When LiCuAlGaSe4 in I-4 is calculated with PBEsol+D3, the effective mass of electrons is 0.15 m_e.
When a freestanding sheet of Ca1 I1 Mg1 Sb1 in R-3m (1-layer) is calculated with PBEsol+D3, the effective mass of electrons is 0.24 m_e.
We ran PBEsol on Cs2 K1 Rb1 Se2 Te4 in Cm (remark: doubtful: the gap is so narrow that the bands may be inverted) and found that its effective mass of electrons is 0.32 m_e.
When Cu3 In1 Se4 Ti1 in P-43m is calculated with r2SCAN, the effective mass of electrons is 1.16 m_e.
We ran HSEsol on Ge1 In1 Te3 in R-3 and found that its effective mass of electrons is 0.11 m_e.
When Ca1 O8 Sr2 V2 in Cm is calculated with mBJ (remark: doubtful), the effective mass of electrons is 3.28 m_e.
When Au1 In1 Se3 Sn1 in Cmcm is calculated with HISS+SOC, the effective mass of electrons is 0.27 m_e.
We ran HSE06 on Ca4 Ni1 S6 in R-3c and found that its effective mass of electrons is 0.36 m_e.